DFT results

HSE06 predicts that La2ScInO6 in P21/c (at 9 GPa) (remark: doubtful) has an orientationally averaged effective hole mass (harmonic average) of 1.161 mₑ.
r2SCAN+rVV10 predicts that MgS in P3m1 has an orientationally averaged effective hole mass (harmonic average) of 0.904 mₑ.
SOGGA gives As4SO7 in P-1 (at 3 GPa) (remark: doubtful) an orientationally averaged effective hole mass (harmonic average) of 1.107 mₑ.
r2SCAN predicts that CaTeO3 in P21/c (on the lattice of SrTeO3) (remark: doubtful) has an orientationally averaged effective hole mass (harmonic average) of 3.077 mₑ.
SCAN+rVV10 predicts that BiGaSeO6 in P312 has an orientationally averaged effective hole mass (harmonic average) of 0.558 mₑ.
HSE06 gives Mg3NbN3 in Cmcm (remark: doubtful) an orientationally averaged effective hole mass (harmonic average) of 0.057 mₑ.
r2SCAN+D3(BJ) predicts that SnP2O6F2 in P-3 (remark: doubtful) has an orientationally averaged effective hole mass (harmonic average) of 3.343 mₑ.
r2SCAN gives PbGe7SeTe7 in Cm (-3% uniaxial strain along [100]) (remark: doubtful: the cell's symmetry or starting geometry may have kept it from a lower structure) an orientationally averaged effective hole mass (harmonic average) of 0.301 mₑ, a total energy per atom referenced to zero strain of 3.198 meV atom⁻¹ and a uniaxial stress (tension positive) of 0.797 GPa.
r2SCAN+rVV10 predicts that MnS in R-3m (on the lattice of MnSe) has an orientationally averaged effective hole mass (harmonic average) of 0.430 mₑ and a highest spin magnetic moment among all atomic sites of 4.441 μB. Experimentally, unstrained MnS (α, Fm-3m) has an ordered moment of 5 μB (for Mn, low temperature, neutron diffraction).
r2SCAN predicts that Cd2Zn3Se5 in I-4m2 (+2.4% biaxial strain in the (001) plane) has an orientationally averaged effective hole mass (harmonic average) of 0.319 mₑ, a total energy per atom referenced to zero strain of 5.361 meV atom⁻¹ and an average in-plane stress (σxx + σyy)/2 (tensile > 0) of 1.397 GPa.
GLLB-SC gives Cd3GeS3Te in Amm2 (-1.5% biaxial strain in the (001) plane) an orientationally averaged effective hole mass (harmonic average) of 0.659 mₑ.
TM gives CdGeO3 in R-3c an orientationally averaged effective hole mass (harmonic average) of 1.946 mₑ.
HSE06+D3 gives CSe2 in P42/mnm (remark: doubtful) an orientationally averaged effective hole mass (harmonic average) of 0.949 mₑ.
SCAN+rVV10 gives GaSCl in Amm2 (+1.5% biaxial strain in the (001) plane, other dimensions held) an orientationally averaged effective hole mass (harmonic average) of 1.652 mₑ, a total energy per atom referenced to zero strain of 1.924 meV atom⁻¹ and an average in-plane stress (σxx + σyy)/2 (tensile > 0) of 0.880 GPa.
SCAN predicts that BaAl2ZrO6 in R32 (on the lattice of BaAl2TiO6) has an orientationally averaged effective hole mass (harmonic average) of 0.990 mₑ.
PBEsol+U predicts that ordered CuIn0.5Al0.5O2 in P2/m (+1% biaxial strain in the (100) plane) (remark: doubtful) has an orientationally averaged effective hole mass (harmonic average) of 2.463 mₑ.
AM05 gives Ag4ScGaB2S8 in C2 an orientationally averaged effective hole mass (harmonic average) of 1.304 mₑ.
LDA gives PbMg2Se2Te in P3m1 an orientationally averaged effective hole mass (harmonic average) of 0.306 mₑ.
SCAN predicts that HfGeO4 in P21/c has an orientationally averaged effective hole mass (harmonic average) of 1.836 mₑ.
GFN1-xTB (tight binding) gives Si2GeC3 in Cm (+0.8% biaxial strain in the (100) plane) an orientationally averaged effective hole mass (harmonic average) of 0.872 mₑ.
r2SCAN gives CaGe2S3 in P-3m1 an orientationally averaged effective hole mass (harmonic average) of 0.207 mₑ, an isotropic shear modulus μ (Hill approximation) of 45.49 GPa, a polycrystalline Young's modulus (Hill) of 111.0 GPa, a c11 of 121.0 GPa and a c12 of 30.16 GPa.
GLLB-SC predicts that Li2BeSnSe4 in I-4 (at 0.5 GPa) has an orientationally averaged effective hole mass (harmonic average) of 0.639 mₑ.
LDA gives C2H4N4 in P21/c (at 0.5 GPa) an orientationally averaged effective hole mass (harmonic average) of 4.862 mₑ.
PBEsol predicts that BaTeBr6 in C2/m has an orientationally averaged effective hole mass (harmonic average) of 0.296 mₑ.
r2SCAN+D3(BJ) predicts that SiCl4 in I-43m (at 2 GPa) has an orientationally averaged effective hole mass (harmonic average) of 1.494 mₑ.
r2SCAN gives Na2MnSiSe4 in P-4 (remark: doubtful: it relaxed to a cell whose proportions differ from the given one's by over 8%) an orientationally averaged effective hole mass (harmonic average) of 1.706 mₑ and a highest spin magnetic moment among all atomic sites of 4.364 μB.
PBEsol predicts that ordered Cd0.125Zn0.875Te in P3m1 has an orientationally averaged effective hole mass (harmonic average) of 0.301 mₑ.
LDA predicts that β-PbO in Pbcm (remark: doubtful) has an orientationally averaged effective hole mass (harmonic average) of 5.715 mₑ.
LAK gives AgInSe2 in P42/m (-1% uniaxial strain along [100]) an orientationally averaged effective hole mass (harmonic average) of 1.072 mₑ.
rev-vdW-DF2 gives Li3AgI4 in Amm2 an orientationally averaged effective hole mass (harmonic average) of 0.841 mₑ.
LDA gives NaNCO in R3m (+2.4% biaxial strain in the (0001) plane) an orientationally averaged effective hole mass (harmonic average) of 2.472 mₑ, a total energy per atom referenced to zero strain of 2.155 meV atom⁻¹ and an average in-plane stress (σxx + σyy)/2 (tensile > 0) of 1.074 GPa.
rVV10 gives C12O12Ru4S4 in I-43m (remark: doubtful) an orientationally averaged effective hole mass (harmonic average) of 6.100 mₑ.